Computed values

Task: estimate the G0W0@ωB97X-D3(BJ)//ωB97X-D3(BJ) result for gaseous BMeBr2 (name: dibromo(methyl)borane) (remark: not checked against measurements).
Answer: electron binding energy of occupied level 10, numbered downward from the highest with degenerate levels taken together 23.2 eV, electron binding energy of occupied level 11, numbered downward from the highest with degenerate levels taken together 24.2 eV and electron binding energy of occupied level 12, numbered downward from the highest with degenerate levels taken together 25.1 eV